Simulation summary

We ran HSE on iron monoaluminide (FeAl) (Imma) (+3% biaxial strain in the (001) plane) (remark: doubtful: it relaxed to a cell whose proportions differ from the given one's by over 8%; without LO-TO splitting) and found that its top optical phonon is 362 cm-1.

We ran DD-r2SCANH+SOC on RbKH<sub>2</sub>F<sub>4</sub> (I422) and found that its calculated band gap is 13.0 eV.

We ran AM05 on Pt4Cu (I4/mmm) and found that its density of states within about 0.2 eV of the Fermi level is 1.518 states/eV per atom.

When AlB<sub>4</sub>N<sub>5</sub> (I-4m2) (+2% uniaxial strain along [110]) is calculated with DFT-LDA, the calculated band gap is 3.1 eV.

When MgNb2B6 (P6/mmm) is calculated with HSE, the calculated band gap is 0.0 eV.

When AgSc2AsSe2 (I-4m2) (+2% uniaxial strain along [100]) is calculated with optB86b-vdW, the calculated band gap is 1.0 eV.

We ran GGA-PBEsol on CoNi3Mn4 (Im-3m) and found that its net moment is 2.2 μB/atom.

We ran r²SCAN on spinel CdSc<sub>2</sub>Se<sub>4</sub> (remark: without LO-TO splitting) and found that its top optical phonon is 299 cm-1.

We ran HSE on Co<sub>6</sub>NbTa (Fm-3m) and found that its density of states within about 0.2 eV of the Fermi level is 0.362 states/eV per atom, its shear modulus (Hill average) is 166.9 GPa, its Young's modulus (Hill average) is 416.4 GPa, its elastic constant C11 is 444.2 GPa, its elastic constant C12 is 190.3 GPa and its elastic constant C44 is 200.4 GPa.

We ran HSE on alpha-quartz germanium dioxide (-1.6% uniaxial strain along [1-100]) and found that its calculated smallest direct gap is 5.516 eV. In experiments on unstrained GeO2 (hexagonal, quartz type, P3121), the band gap is 6.6 eV.

When HgTi<sub>2</sub>I<sub>2</sub>Br<sub>2</sub> (C2/m) is calculated with r²SCAN, the energy of formation is -1.0 eV/atom.

We ran PBEsol+DMFT on half-Heusler NiLuSb (at 8 GPa) and found that its largest lasting moment of a d shell in the paramagnet is 0.006 μB and its largest instantaneous moment of a d shell is 0.946 μB.

When AlGa<sub>3</sub>AsSb<sub>3</sub> (Pmm2) is calculated with HSE (remark: doubtful: it includes the strain energy of another functional's geometry), the energy of formation is -0.3 eV/atom.

We ran r2SCAN+rVV10 on ZrTiSeTe<sub>3</sub> (P3m1) and found that its density is 5.866 g/cm³, its mean distance to the nearest neighbour is 2.784 Å, its lattice constant a is 3.785 Å, its lattice constant c is 13.71 Å and its mean distance from the Zr site to its 6 nearest neighbours is 2.809 Å.

We ran DFT-LDA on PdPt<sub>6</sub>Mg (Fm-3m) and found that its bulk modulus is 261 GPa.

We ran r²SCAN on NaGeCl3 (R3c) (+2.25% biaxial strain in the (0001) plane, other dimensions held) and found that its mean distance to the nearest neighbour is 2.450 Å, its shortest distance from Cl to its first shell of neighbours is 2.368 Å and its longest distance from Cl to its first shell of neighbours is 2.368 Å.